DFT results

Ca10(O2)(PO4)6 in P-3, neutral Ca vacancy, site 2d at 1/3 2/3 0.52, Ca-rich | r²SCAN | defect formation energy 8.4 eV
bixbyite indium sesquioxide, potassium replacing indium, site at 0 0 0, multiplicity 8, Wyckoff letter a | DD-RSH-CAM | (0/-) defect level above the top of the valence band 2.03 eV | (0/-) defect level below the bottom of the conduction band 1.66 eV | (-/2-) defect level above the top of the valence band 2.31 eV | (-/2-) defect level below the bottom of the conduction band 1.39 eV
monoclinic V₂Te₃ in C2/m, #12, (201̄) slab, Te-terminated, with Te and Te beneath, from the bulk band edges | HSE | E_vac − E_CBM 4.8 eV
orthorhombic BeSiAsP in I2₁2₁2₁, #24, (001) slab, terminated by a half layer of As, with BeSi beneath, from the bulk band edges | HSE | E_vac − E_CBM 4.5 eV
BaCu2Se2 in Pnma, interstitial Se, in the growth that favours it most | r²SCAN with HSE06 band edges (remark: further charges may be stable) | energy of formation for net charge 0 with the electron chemical potential at the VBM 2.10 eV | energy of formation for net charge -2 with the electron chemical potential at the VBM 5.21 eV
Ca3Al3NbSi2O14 in P321, Si vacancy | r²SCAN with HSE06 band edges (remark: further charges may be stable) | (3-/4-) defect level above the top of the valence band 3.98 eV | (3-/4-) defect level below the bottom of the conduction band 1.62 eV
rhombohedral VCu₃Te₃Se in R3m, #160, (101̄1) slab, terminated by a half layer of Cu, with 2 Te beneath, from the bulk band edges | r²SCAN | valence band maximum below the vacuum level 4.2 eV
orthorhombic Al₃Ni₅ in Cmmm, #65, (221) slab, NiAl-terminated, with Ni₃Al beneath | r²SCAN | outward relaxation of surface Ni atoms relative to the slab center -0.13 Å | outward relaxation of surface Al atoms relative to the slab center 0.03 Å
orthorhombic stannous oxide in Pmn2₁, #31, carbon replacing oxygen | HSE (remark: further charges may be stable) | (+/-) defect level above the top of the valence band 0.78 eV | (+/-) defect level below the bottom of the conduction band 1.30 eV | (-/2-) defect level above the top of the valence band 1.38 eV | (-/2-) defect level below the bottom of the conduction band 0.70 eV
antiferroelectric sodium cyanide in Pmmn, #59, (111) slab, N-terminated, with Na beneath, from the bulk band edges | HSE | E_vac − E_CBM 1.0 eV
tetragonal IrRhScSi₂ in I4̄m2, #119, neutral scandium vacancy defect, scandium-rich environment | r²SCAN | unrelaxed formation energy E_f 3.85 eV | change in total magnetic moment 0.0 μB
orthorhombic NH₄CsF₂ in Pnma, #62, cesium vacancy defect, in equilibrium with the competing phases the host would decompose into | r²SCAN with HSE06 band edges (remark: further charges may be stable) | formation energy for EF in the middle of the band gap 1.75 eV